{"compound": "gas-phase reaction Pt(Me-amd)2 → Pt(Me-amd) + Me-amd", "system": "Me-amd: N,N'-dimethylacetamidinato", "method": "PBE0-D3(BJ)", "remark": "not checked against measurements", "reaction enthalpy for bond cleavage at 298 K [kJ/mol]": 454.0, "entropy of reaction at 298 K and 1 bar [J/(mol K)]": 221}
{"compound": "gas-phase reaction ScCl → Sc + Cl", "method": "ωB97M(2)//PBE0-D3(BJ)", "remark": "not checked against measurements; a ground state's spin is unsure", "reaction enthalpy for bond cleavage at 298 K [kJ/mol]": 427.7}
{"compound": "the gas-phase reaction SiMe3(NHMe) → SiMe3 + NHMe", "method": "CCSD(T)//PBE0-D3(BJ)", "remark": "not checked against measurements", "reaction enthalpy for bond cleavage at 298 K [kJ/mol]": 424.1}
{"compound": "gas-phase reaction SnF4(thf) → SnF4 + THF", "system": "thf: tetrahydrofuran", "method": "ωB97M(2)//PBE0-D3(BJ)", "remark": "not checked against measurements", "reaction enthalpy for bond cleavage at 298 K [kJ/mol]": 101.2}
{"compound": "gas-phase reaction Ni(Me-amd)2 → Ni(Me-amd) + Me-amd", "system": "Me-amd: N,N'-dimethylacetamidinato", "method": "ωB97M(2)//PBE0-D3(BJ)", "remark": "not checked against measurements", "reaction enthalpy for bond cleavage at 298 K [kJ/mol]": 389.4}
{"compound": "the gas-phase reaction TiF2Cl2 → TiF2Cl + Cl", "method": "CCSD(T)//PBE0-D3(BJ)", "reaction enthalpy for bond cleavage at 298 K [kJ/mol]": 379.4}
{"compound": "gas-phase reaction BH(NMe2)2 → BH(NMe2) + NMe2", "method": "PBE0-D3(BJ)", "remark": "not checked against measurements", "reaction enthalpy for bond cleavage at 298 K [kJ/mol]": 453.2, "entropy of reaction at 298 K and 1 bar [J/(mol K)]": 194}
{"compound": "gas-phase reaction AlCl(OiPr)2 → AlCl(OiPr) + OiPr", "method": "PBE0-D3(BJ)", "remark": "not checked against measurements", "reaction enthalpy for bond cleavage at 298 K [kJ/mol]": 452.4, "entropy of reaction at 298 K and 1 bar [J/(mol K)]": 195}
{"compound": "gas-phase reaction BH2(OEt) → BH(OEt) + H", "method": "PBE0-D3(BJ)", "remark": "not checked against measurements", "reaction enthalpy for bond cleavage at 298 K [kJ/mol]": 417.3, "entropy of reaction at 298 K and 1 bar [J/(mol K)]": 119}
{"compound": "gas-phase reaction PdI2 → PdI + I", "method": "ωB97M-V//PBE0-D3(BJ)", "remark": "not checked against measurements; unsure, as CCSD(T) disagrees", "reaction enthalpy for bond cleavage at 298 K [kJ/mol]": 138.5, "ΔG_rxn at 298 K and 1 bar [kJ/mol]": 104, "ΔG_rxn at 500 K and 1 bar [kJ/mol]": 79, "ΔG_rxn at 700 K and 1 bar [kJ/mol]": 55}
{"compound": "gas-phase reaction SiH2(C2H4) → SiH2 + C2H4", "method": "PBE0-D3(BJ)", "remark": "not checked against measurements", "reaction enthalpy for bond cleavage at 298 K [kJ/mol]": 218.3, "entropy of reaction at 298 K and 1 bar [J/(mol K)]": 160}
{"compound": "gas-phase reaction GaCl2(OiPr) → GaCl2 + OiPr", "method": "CCSD(T)//PBE0-D3(BJ)", "remark": "not checked against measurements", "reaction enthalpy for bond cleavage at 298 K [kJ/mol]": 380.6}
{"compound": "the gas-phase reaction LaI3 → LaI2 + I", "method": "PBE0-D3(BJ)", "remark": "not checked against measurements", "reaction enthalpy for bond cleavage at 298 K [kJ/mol]": 372.8, "entropy of reaction at 298 K and 1 bar [J/(mol K)]": 130}
{"compound": "the gas-phase reaction Ga(mmp) → Ga + mmp", "system": "mmp: 1-methoxy-2-methyl-2-propoxo", "method": "CCSD(T)//PBE0-D3(BJ)", "remark": "not checked against measurements", "reaction enthalpy for bond cleavage at 298 K [kJ/mol]": 432.2}
{"compound": "gas-phase reaction Ca(NEt2)2 → Ca(NEt2) + NEt2", "method": "CCSD(T)//PBE0-D3(BJ)", "remark": "not checked against measurements", "reaction enthalpy for bond cleavage at 298 K [kJ/mol]": 290.1}
{"compound": "the gas-phase reaction GaMe3(PMe3) → GaMe3 + PMe3", "method": "PBE0-D3(BJ)", "remark": "this method missed its lab check", "reaction enthalpy for bond cleavage at 298 K [kJ/mol]": 78.9, "entropy of reaction at 298 K and 1 bar [J/(mol K)]": 156}
{"compound": "the gas-phase reaction Cu(hfac)(PH3) → Cu(hfac) + PH3", "system": "hfac: hexafluoroacetylacetonato", "method": "CCSD(T)//PBE0-D3(BJ)", "reaction enthalpy for bond cleavage at 298 K [kJ/mol]": 145.5}
{"compound": "the gas-phase reaction ZrCp2Et2 → ZrCp2Et + Et", "method": "CCSD(T)//PBE0-D3(BJ)", "remark": "not checked against measurements", "reaction enthalpy for bond cleavage at 298 K [kJ/mol]": 226.4}
{"compound": "the gas-phase reaction InF(OH)2 → InF(OH) + OH", "method": "CCSD(T)//PBE0-D3(BJ)", "remark": "not checked against measurements", "reaction enthalpy for bond cleavage at 298 K [kJ/mol]": 345.0}
{"compound": "gas-phase reaction PtF → Pt + F", "method": "r²SCAN-D4//PBE0-D3(BJ)", "remark": "not checked against measurements; spin-orbit coupling is treated only roughly; a ground state's spin is unsure; the program warned about an electronic state", "reaction enthalpy for bond cleavage at 298 K [kJ/mol]": 308.9}
{"compound": "the gas-phase reaction MgCl(SMe) → MgCl + SMe", "method": "r²SCAN-D4//PBE0-D3(BJ)", "remark": "not checked against measurements", "reaction enthalpy for bond cleavage at 298 K [kJ/mol]": 291.9}
{"compound": "gas-phase reaction GaMe2Cl → GaMe2 + Cl", "method": "ωB97M(2)//PBE0-D3(BJ)", "remark": "not checked against measurements", "reaction enthalpy for bond cleavage at 298 K [kJ/mol]": 459.7}
{"compound": "the gas-phase reaction Fe(CO)4(NH3) → Fe(CO)3(NH3) + CO", "method": "PBE0-D3(BJ)", "remark": "this method missed its lab check; a ground state's spin is unsure", "reaction enthalpy for bond cleavage at 298 K [kJ/mol]": 111.7, "entropy of reaction at 298 K and 1 bar [J/(mol K)]": 184}
{"compound": "gas-phase reaction W(NtBu)2(OH)2 → W(NtBu)2(OH) + OH", "method": "ωB97M(2)//PBE0-D3(BJ)", "remark": "not checked against measurements", "reaction enthalpy for bond cleavage at 298 K [kJ/mol]": 472.3}